Calculated properties

| formula | system | theory | remark | areal density of O(film)–Al(electrode) contacts [per nm²] | smallest interatomic separation between film-side O and electrode-side Al [Å] | mean contact distance between the film's oxygen and the electrode's aluminum atoms [Å] | areal density of Zr(film)–Al(electrode) contacts [per nm²] | smallest interatomic separation between film-side Zr and electrode-side Al [Å] | mean contact distance between the film's zirconium and the electrode's aluminum atoms [Å] |
|---|---|---|---|---|---|---|---|---|---|
| ferroelectric orthorhombic (Pca2_1) ZrO₂(111) sandwiched between short-circuited Al(111) electrodes | 6 cation planes thick, fcc Al strained to fit the film, abrupt single-domain model, polarization counted from cubic fluorite, at the interface that the polarization points toward | r2SCAN+rVV10 | not checked against measurements | 6.6 | 1.84 | 1.92 | 24.1 | 2.98 | 3.25 |